Computed values

With HSE06 on r2SCAN geometries, we obtain for an O atom (bonded to 3 In and 1 Zn; 2.73 Å from the defect) at interstitial H (charge +1; as a hydroxyl; nearest metals Ga at 2.4 Å, Ga at 2.5 Å, In at 2.5 Å, In at 2.6 Å and Zn at 3.3 Å) in a-InGaZnO₄ (remark: such values missed their lab check; a learned potential made the glass; the sign means little, as η is near 1) a NQCC C_Q for ¹⁷O of 1.95 MHz.